Computed values

crystal  symmetry  case  method  remark  result
t-Hf0.5Zr0.5O2 (001) slab in vacuum (P42/nmc, 6 cation layers)  -  hkl for a 3.6 × 3.6 × 5.2 Å cell, Hf/Zr planes alternating, 1 × (O → 2 Cl) per face per 26 Å²  r2SCAN on r2SCAN+rVV10 geometries  not checked against measurements; it may have no barrier to the lower form; only metastable  surface energy per unit area (mean of both faces, relative to the crystal and free HCl and H2O at 0 K) 1.32 J m-2; E − E_ref (ref.: bulk monoclinic P21/c with isolated HCl and H2O at 0 K) 464.9 meV per cation
gas-phase protolysis MoH(NH2)Cp2 + NH3 → Mo(NH2)2Cp2 + H2  -  -  ωB97X-D3(BJ)  -  singlet TS entropy relative to isolated reactants (T = 298 K, p = 1 bar) -146.0 J/(mol K); ΔZPVE from the separated reactants to the singlet TS -7.3 kJ/mol
a 3-atom Ir cluster on hydroxylated α-Al2O3(0001), with 15.3 bridging OH per nm²  -  lowest form found, unreacted with the surface  r2SCAN+rVV10  this method missed its lab check; the intact adatom is only metastable  energy gain per atom on clustering of isolated adatoms (positive if clustering is favourable) 2.22 eV; ΔE for detaching one adatom to infinite separation on the surface 3.38 eV
a shorted capacitor of polar (Pca21) Hf0.5Zr0.5O2 (111) between Pt(111) electrodes  -  6 cation planes thick, ordered alloy, fcc Pt strained to fit the film, abrupt single-domain model, polarization counted from cubic fluorite, with 1/2 H added for each outermost cation at its top interface, polarized toward the top interface  RPBE on r2SCAN+rVV10 geometries  not checked against measurements; an electrode reconstructed; an electrode reconstructed in the reference capacitor  top-interface n-type SBH change from its stoichiometric value -0.23 eV
perovskite CaTiO3 with 1 La for Ca and 1 Li for Ca in 8 formula units  -  lowest arrangement found, stress-free, space group Pm  r2SCAN+rVV10  not checked against measurements  average Ca bond length 2.472 Å; minimum first-shell bond length R_min of Ca 2.310 Å; effective coordination number of Ca 7.8; maximum atomic displacement of Ca relative to its ideal position 0.32 Å; average La bond length 2.510 Å; minimum first-shell bond length R_min of La 2.391 Å
amorphous InGaZnO4 with a surface OH density of 6.9 nm⁻²  -  band of the C-C stretch of CH3 bonded to C (mixed with the rock of CH3 bonded to C; the higher in wavenumber of 2 such; one mode per cell) at the reacting site after the step O-AlMe(OiPr)* + H2O → O-Al(OH)(OiPr)* + CH4 (earlier: AlMe2(OiPr) monomer binds at O-H and loses Me as CH4), 1.2 nm² supercell  r2SCAN+rVV10  not checked against measurements; one small patch, and a learned potential made the glass; the product may have lower forms  out-of-plane IR intensity per cell 1.6 km/mol
CH3CNCH2* dissociating to CH3C* + CH2N* on Al/Cu-terminated θ-CuAl2 (101)  -  -  RPBE//rev-vdW-DF2  not checked against measurements  reaction energy with each species adsorbed separately 0.51 eV
hydroxylated monoclinic HfO2 (001) facet with 7.6 μ-OH groups per nm²  -  O atom (bonded to C, and to 2 Hf of the surface; accepting an H bond from O) of intact adsorbed CO2, θ = 0.95 nm⁻²  r2SCAN+rVV10  a bond of the surface opens  d(O–C) 1.42 Å; minimum adsorbate–substrate bond length d(O–Hf) 2.16 Å; largest O(adsorbate)–Hf(surface) bond distance 2.18 Å; hydrogen-bond distance to the H of the donor O–H group 1.91 Å; perpendicular height above the outermost heavy atom of the adsorbate-free substrate -0.1 Å
C on the Si site at the tetragonal MoSi2(110)/N-terminated wurtzite AlN(000-1) coincidence interface  -  Γ = 1/0.71 atoms/nm², 4:9 interface supercell, twisted by 0.1°, AlN lattice strained -2.8% and -3.1%  r2SCAN  this method missed its lab check; an idealized interface, with no sites tried inside the AlN; the conductor would break within itself first; the fracture surfaces are metastable  Δ(2γ_int) per solute atom in the Rice-Wang model, solute on the MoSi2 fracture surface (negative = embrittling) -1.31 eV; ΔW_sep/A, solute on the MoSi2 fracture surface -0.30 J m-2
reaction AlH(CH3)2I* + Cu* → Al(CH3)2I* + CuH* on Al/Cu-terminated η2-CuAl(001) (axes b < c < a)  -  -  rev-vdW-DF2  the saddle is only one stage's, and another may be higher; the barrier may be too low, as DFT didn't follow the whole path; DFT didn't follow the whole path  length of the breaking Al-H bond in the transition state 2.16 Å; H-Cu separation at the saddle point for the nascent bond 1.69 Å; imaginary frequency of the transition state (magnitude, rigid slab) 74 cm-1; net Bader charge on the adsorbate in the activated complex -0.96 e; ZPE correction to the forward barrier -0.01 eV
clean Al(111) surface  -  F atom (bonded to Al of the surface; one of 2 alike) of reacted NF3 (split into N (on Al) and 3 × F (on Al)), θ = 0.91 nm⁻²  r2SCAN on r2SCAN+rVV10 geometries  other products may be lower  ground-state partial charge on F from Bader analysis -0.86 e; Bader charge of F with the core hole (hole charge included) -0.05 e; ΔN_Bader of the adsorbate (core-hole state minus ground state, overestimates charge transfer) 0.26; spread of the F 1s initial-state shifts across like atoms (highest minus lowest) 0.19 eV
amorphous In-Ga-Zn oxide (In:Ga:Zn = 1:4:1)  -  O atom (bonded to 3 Ga; 3.74 Å from the defect) at an O vacancy holding two H (charge +2; as one H on metal and a hydroxyl; the missing O was bonded to 2 Ga and 1 Zn; nearest metals Ga at 1.9 Å, Ga at 2.2 Å, Zn at 2.6 Å, Ga at 3.0 Å and Ga at 3.6 Å)  r2SCAN  not checked against measurements; a learned potential made the glass; without the cell's charged background, about 0.2 eV higher per unit of positive charge; with the core hole its sign may differ  O 1s binding energy shift in the initial-state approximation, relative to the O mean in the pristine film 0.59 eV; O 1s BE shift (initial state only, same atom, defective minus pristine) 0.02 eV
H stripping from AlH3(N(CH3)3)* to AlH2(N(CH3)3)* + H* on Rh(111) precovered with 6.0 Cl per nm²  -  1.01 nm² surface supercell  rev-vdW-DF2  the saddle has no imaginary mode on a rigid slab; the saddle is mainly another motion than the bond's breaking  length of the breaking Al-H bond in the transition state 1.91 Å; net Bader charge on the adsorbate in the activated complex 1.24 e; ZPE correction to the forward barrier -0.04 eV
dimer-reconstructed Si(100)-(2×1) surface with each dimer atom capped by one H  -  etch step (*Si)2SiI2 + I(g) → (*Si)SiI3 + *Si• (I• breaking the Si-Si back bond; once the site has reacted with 1 HI), surface unit cell of 1.18 nm²  HSE06-D3(BJ)//r2SCAN+rVV10 with a CCSD(T) cluster correction  not checked against measurements; without the halogen atom's spin-orbit coupling  reactant adsorption energy before reaction (negative means binding) -0.42 eV
beryllium-doped InSb (F-43m) with a dopant concentration of 4.5×10²⁰ atoms/cm³ (3.12% of the indium replaced)  -  periodic doping, neutral charge state, lattice vectors held at pristine r2SCAN+rVV10 values, SOC off  r2SCAN  the same calculation in HSE06 missed its lab check  increase in the optical absorption threshold energy 0.429 eV; m*_opt (holes) 0.384 m_e; Drude plasma frequency 1.27 eV
amorphous In-Zn mixed oxide with a molar In-to-Zn ratio of 1:2  -  O atom (neighbours Zn at 1.99 Å (which has 4 O), Zn at 2.01 Å (4 O), Zn at 2.05 Å (4 O), In at 2.17 Å (5 O); 2.59 Å from the defect) at an O vacancy (charge +2; the missing O was bonded to 1 In and 3 Zn; nearest metals Zn at 1.9 Å, Zn at 2.3 Å, In at 2.3 Å, Zn at 2.6 Å and Zn at 2.9 Å)  HSE06 ΔSCF on r2SCAN geometries  not checked against measurements; a learned potential made the glass; without the cell's charged background, about 0.2 eV higher per unit of positive charge  O 1s binding energy relative to the average for oxygen in the defect-free film 0.62 eV
W(Hf) substitutional point defect at the 180° domain wall with (100) wall plane in FE orthorhombic Pca2_1 HfO2  -  tetragonal-reversed, polar-in-register wall, charge +2, position (0, 0, 0) of the non-polar parent unit cell, one defect every 51 Å² of wall, wall advancing by O crossing the cation plane  PBEsol on r2SCAN+rVV10 geometries  not checked against measurements; uncorrected for its images' field, which can attract the wall  barrier to the wall stepping through the defect in the more favorable direction 0.161 eV; Ea for the wall step through the defect, harder direction 0.276 eV; largest overall uphill energy for the domain wall to get past the defect, easier of the two directions 0.262 eV; overall barrier to wall passage through the defect, higher-barrier direction 0.276 eV
beta-silicon nitride  P63/m  complex of a Si antisite on the N site and a B dopant on a Si site, charge +1, spin 1/2, on the N site with 3 Si at a mean 1.73 Å, about C1 symmetry, nucleus: Si with 3 N at 1.71 to 1.72 Å and 1 Si at 2.21 Å, 2.21 Å from the atom with the most spin  HSE06  the isotropic part lacks core polarization  eigenvalue of A(²⁹Si) closest to zero -20.7 MHz; median-magnitude eigenvalue of A(²⁹Si) -21.4 MHz; largest-magnitude principal value of the ²⁹Si hyperfine tensor -34.2 MHz
second transition state in the aqueous cleavage of the Ge-Ge bond of GeH-Ge at a corner of a ten-atom cage cut from germanium and capped with H, as on a (111) face (a cluster model of germanium) by HF  -  3 further explicit waters, etchant at 1 mol/L, dissociative path; at this point: Ge-F forms  ωB97M-V/SMD//B3LYP-D4  -  WBI of the Ge–Ge bond to the leaving group 0.14; IAO-derived charge of the germanium center 0.49 e; IAO atomic charge on the departing Ge atom 0.46 e; Wiberg bond order (WBO) of the forming germanium–fluorine bond 0.18
non-crystalline HfO2 layer over a non-crystalline In3GaZn2O8 underlayer  -  Hf atom (bonded to 6 O at 1.98 to 2.26 Å; 2.6 Å from the defect's centre; 3.0 Å into the amorphous HfO2 from the interface) at interstitial H (charge +1; 0.7 Å into the amorphous HfO2 from the interface) in a stack  HSE06 ΔSCF  atoms' shifts narrowly missed their lab check; one small model of the interface; the frozen core made Hf's shifts 21% too large in test molecules  Hf 4f BE shift (reference: mean peak position inside the amorphous HfO2, defect absent) 0.52 eV
first transition state in the aqueous cleavage of the Ge-N bond of GeF3-NHGe(OH)3 (a cluster model of the oxidised surface of a nitride of Ge) by F⁻  -  3 further explicit waters, etchant at 1 mol/L, associative path; at this point: Ge-F forms  ωB97M-V/SMD//B3LYP-D4  -  Ge-N WBO (bond to leaving group) 0.94; IAO-derived charge of the germanium center 1.92 e; IAO atomic charge on the departing N atom -1.10 e
rutile (titanium dioxide)  -  complex of a Mg dopant on a Ti site and a F dopant on an O site, charge 0, spin 1/2, about C1 symmetry, nucleus: O with 3 Ti at 1.93 to 2.00 Å, 2.71 Å from the atom with the most spin, mean of 2 alike  HSE06  this charge is never the stable one  isotropic hyperfine interaction with the oxygen-17 nucleus -3.62 MHz; uniaxial hyperfine constant b of the oxygen-17 nucleus (A∥ = a + 2b) -3.82 MHz; CQ(¹⁷O) 1.62 MHz; EFG asymmetry (Vxx − Vyy)/Vzz 0.77; site spin magnetisation (Voronoi-cell integration) 0.020 electrons; s-projected spin magnetization within the atom's PAW sphere 0.001 electrons
reaction O3* → O2* + O* on Ru(10-15) precovered with 2.2 TMM per nm²  -  1.35 nm² cell, tmm: trimethylenemethane  optB88-vdW//rev-vdW-DF2  the same calculation in rev-vdW-DF2 missed its lab check on clean surfaces' barriers; the layer rearranges into a lower form than its reference; an adsorbed state may be short-lived; it may split as it lands; the layer has a lower arrangement that the search missed; the layer rearranges into a higher form than its reference, and a lower one may exist; the search may have missed a lower arrangement of the layer; the barrier may be far too high, as the top wasn't joined to the reactant; no saddle, as the path falls straight to the products; further bonds break past the saddle  highest energy on the proposed pathway, referenced to products adsorbed on separate slabs 4.15 eV
W substituting for Co at the Σ3 (112)[1-10] symmetric tilt grain boundary of fluorite CoSi2  -  solute concentration per unit boundary area: 0.96 nm⁻²  r2SCAN  -  shortest W–Si interatomic distance 2.46 Å; q_Bader(W solute) -0.08 e; additional expansion perpendicular to the boundary plane vs. the clean boundary 0.06 Å
4H-silicon carbide  P63mc  complex of a C self-interstitial and a vanadium dopant on a Si site, 4H polytype, charge +2, spin 1/2, on the quasi-cubic site of Si, about Cs symmetry, nucleus: C with 1 C at 1.44 Å and 3 Si at 1.90 to 1.99 Å, 2.92 Å from the atom with the most spin  HSE06  -  ¹³C hyperfine tensor eigenvalue with the smallest absolute value 5.34 MHz; intermediate-magnitude principal value of the ¹³C hyperfine tensor -6.08 MHz; principal ¹³C hyperfine coupling constant of largest magnitude -7.84 MHz; core contribution to A_iso(¹³C) -3.67 MHz
trimolybdenum silicide  Pm-3n  isolated [110] nanowire with a diameter of 0.87 nm, made, 28-atom Mo21Si7 repeat unit, axial transport at 300 K  PBEsol on rescaled r2SCAN geometries  not checked against measurements  conductance in the ballistic limit 2.82 G₀; specific ballistic conductance Gb/A 0.374 ×10¹⁵ S/m²; ballistic conductance per unit area relative to bulk 0.486; fraction of bulk conductivity at the same constant scattering time 0.228
the aqueous oxidation of the Si-H bond of SiF3-H by ClO⁻  -  3 further explicit waters, etchant at 1 mol/L, multistep oxidation  r2SCAN-D4/SMD//B3LYP-D4  this method missed its lab check; the change with temperature is unreliable; only the oxidant's O transfer was searched, and its Cl transfer may be much faster  log10(k_Eyring/s⁻¹) per bond at 80 °C with 1 mol/L etchant 7.4
Zn on Ta's site in amorphous TaB2  -  mean over sites  r2SCAN  not checked against measurements; a learned potential made the glass  site-substitution energy against elemental bulk Zn and Ta 2.34 eV
the reaction Ni(tmeda)Cl2* → Ni(CH3N(CH2)CH2CH2N(CH3)CH3)Cl2* + H* on Al/Ni-terminated NiAl(110) precovered with 21.9 Ni per nm²  -  1.64 nm² cell, tmeda: tetramethylethylenediamine  rev-vdW-DF2  the program warned about an electronic state  length of the breaking C-H bond in the transition state 1.51 Å; imaginary frequency of the transition state (magnitude, rigid slab) 732 cm-1; net Bader charge on the adsorbate in the activated complex -0.16 e; ZPE correction to the forward barrier -0.18 eV
beta-gallium oxide  C2/m  complex of a Li dopant on a Ga site and an Al dopant on a Ga site, charge -1, spin 1/2, on the Ga site with 4 O at a mean 1.84 Å and the Ga site with 6 O at a mean 2.00 Å, about C1 symmetry, nucleus: O with 2 Ga at 2.01 Å and 1 Li at 2.05 Å, with the most spin  r2SCAN on HSE06 geometries  in a test radical the isotropic part was over 25% off the all-electron value  isotropic hyperfine interaction with the oxygen-17 nucleus -95.9 MHz; uniaxial hyperfine constant b of the oxygen-17 nucleus (A∥ = a + 2b) -122 MHz
amorphous In-Ga-Zn oxide (In:Ga:Zn = 1:3:2)  -  O atom (bonded to 1 In, 2 Ga and 1 Zn; 2.39 Å from the defect) at interstitial H (charge -1; as a hydroxyl; nearest metals Ga at 2.4 Å, Ga at 2.7 Å, Ga at 2.7 Å, In at 2.7 Å and In at 2.8 Å)  LAK on r2SCAN geometries  such values missed their lab check; a learned potential made the glass; metals trap two of the electrons, and in HSE06 such forms are almost never as stable as charge +1  ¹⁷O quadrupole coupling constant (C_Q) -1.79 MHz
Ge(100)-p(2×2) (clean, buckled dimers)  -  band of the umbrella of CH3 bonded to C (mixed with the wag of CH2 bonded to C and N; 4 modes per cell) at the reacting site after the step Hf(NEtMe)4 → Hf(NEtMe)3* + NEtMe*, 1.3 nm² supercell  rev-vdW-DF2  the product may have lower forms  intensity-weighted band centre (harmonic) 1353 cm-1